| compound | space group | case | functional | density of electronic states g(E) within roughly 0.2 eV on either side of the Fermi level [states/eV per atom] |
|---|---|---|---|---|
| NbZr2TiN4 | Pmm2 | on the lattice of HfZr2TiN4 | r²SCAN+SOC | 0.368 |
| Cu1 Ga1 Ge2 O6 | R3 | in the unit cell of CuGaSn2O6 | r2SCAN meta-GGA | 0.718 |